Within HSE06, cubic PuIn3 (Pm-3m) (remark: not the ground state) is found to have an average DOS within approximately ±0.2 eV of the Fermi level of 1.419 states/eV per atom, a spin polarization near EF of 63.88 % and a largest single-site spin moment (m_max) of 5.233 Bohr magnetons. tetragonal MgNi2B2 (I4/mmm) was studied in HSE06, where its lowest q = 0 optical phonon frequency ν_opt (minus sign if imaginary) equals 214.1 1/cm. Within BLYP, Sc2Ti2PSb (I4mm) (remark: doubtful: it includes the strain energy of another functional's geometry) is found to have a formation energy of -0.78 eV per atom. trigonal LaAu2CdGa2 (P-3m1) was studied in mBEEF, where its average DOS within approximately ±0.2 eV of the Fermi level equals 0.473 states/eV per atom.